Calculated properties

Crystal & Symmetry & System & experiment & Functional & Remark & Result \\
\hline
Cs₂Na₂ZrSe₄ & C222 & - & - & SevenNet-0+D3(BJ) (machine-learned potential) & - & B_0 15 GPa \\
Ge₂SiN₄ & I-42d & +2% uniaxial strain along [001], other dimensions held & - & evGW0@PBEsol & - & theoretical energy band gap 4.32 eV \\
Pd₁₀CdGaAs₂ & Pmmm & +1% biaxial strain in the (100) plane & - & PBEsol & - & mean atomic volume 15.6 A^3/atom \\
Ba₂Sc₂O₅ & P4/mmm & at 20 GPa & - & HSE06 & - & mean atomic volume 13.7 A^3/atom \\
MoRh3Co2 & P-6m2 & - & - & PET-OMat-S (machine-learned potential) & without LO-TO splitting & top zone-centre optical mode 247 cm-1 \\
CdHgO₂ & P4/nmm & - & - & PBEsol & - & electronic density of states near the Fermi level (within about 0.2 eV) 0.132 states/eV per atom \\
Ni₅Ge & C2/m & - & - & PET-OMat-S (machine-learned potential) & - & E_f -0.16 eV per atom \\
ST12 germanium & - & - & - & r²SCAN & - & median optical excitation energy 2.536 eV \\
AgBC₄PN₃ & R3m & +2.4% uniaxial strain along [11-20] & - & r²SCAN & - & mean atomic volume 20.3 A^3/atom \\
Sc₂ZnAl & P4/mmm & - & - & GAM & - & electronic density of states near the Fermi level (within about 0.2 eV) 0.618 states/eV per atom; average band velocity magnitude at E_F 3.459 10⁵ m/s; modulus of rigidity (Hill average) 56.64 GPa; Hill-averaged Young's modulus 139.0 GPa; Hill-averaged Poisson ratio 0.227; longitudinal sound speed in the polycrystalline material 6.338 km/s \\
Hf₆InBi & Pm-3 & on the lattice of Ti6InBi & - & v2-sregTM & - & electronic density of states near the Fermi level (within about 0.2 eV) 1.026 states/eV per atom \\
Ca₃Au₂AgTl₃ & P-62m & -1.5% biaxial strain in the (0001) plane & - & MACE-MPA-0 (machine-learned potential) & - & strain energy 1.623 meV atom⁻¹; mean in-plane normal stress in the tension-positive convention -0.669 GPa \\
hafnium triselenide & Cmcm & - & HfSe3 (ZrSe3 type, P21/m): optical gap 1.02 eV (diffuse reflectance spectroscopy) & HSE06+D3 & - & theoretical energy band gap 0.89 eV \\
scandium dioxide & Fm-3m & - & - & RPA@r²SCAN & - & energy relative to the C2/m phase 397.8 meV atom⁻¹ \\
CaCrRh₂ & P4/mmm & - & - & SevenNet-l3i5 (machine-learned potential) & - & mean atomic volume 16.6 A^3/atom \\
TbInS₂ & R-3m & - & - & MACE-MPA-0 (machine-learned potential) & - & modulus of rigidity (Hill average) 21.53 GPa; Hill-averaged Young's modulus 53.51 GPa; stiffness matrix element C11 77.08 GPa; stiffness matrix element C12 14.83 GPa; stiffness matrix element C13 15.06 GPa; stiffness matrix element C33 68.27 GPa \\